Crystal  Space group  Method  D_calc [g/cc]
CaHo2ZrN4  I4/mmm  r2SCAN  7.82